Computed values

With HSE06, we obtain for a Si dangling bond (backed by three Si, a model of the Pb1 centre) near the interface of nitrided-SiO$_2$/Si(001) (0.6 Å deep in Si, measured from interface 2) (remark: one site in one model; one charge is only metastable; this method failed its lab check) a (+1/0) charge transition level above the Si VBM of -0.12 eV, a (+1/0) charge transition level below the CBM of Si of 1.24 eV, a +1/0 CTL referenced to the VBM of amorphous SiO$_2$ of 3.65 eV and an E$_C$ − E$_t$ (+1/0, a-SiO$_2$) of 3.82 eV.
Calculations on a Si dangling bond (backed by three Si) near the interface of HfSiO4 on Si(001) (0.6 Å into the Si from interface 2, the lower (001) face of Si against HfSiO4) with r2SCAN (remark: one site in one model; one charge is only metastable; the same calculation in HSE06 failed its lab check) yield a (+1/0) charge transition level above the Si VBM of -0.18 eV.